Calculated properties

CuLa$_3$ in #44 by HSE12s → electronic density of states near the Fermi level (within about 0.4 eV) 0.909 states/eV per atom
S$_3$SeTaW in #1, Nb atom occupying a Ta lattice site (next to 6 S), 1 of 4 replaced by BEEF-vdW → electronic density of states near the Fermi level (within about 0.4 eV) 0.465 states/eV per atom
Ca$_2$IrN$_2$Pt in #47 by LDA → electronic density of states near the Fermi level (within about 0.4 eV) 0.330 states/eV per atom
MoTa$_2$V$_3$ in #166, Zr atom occupying a vanadium lattice site, 1 of 12 replaced by LDA (remark: doubtful: the average over energy may be far from the value at the Fermi level itself, and can even change the other way) → electronic density of states near the Fermi level (within about 0.4 eV) 0.842 states/eV per atom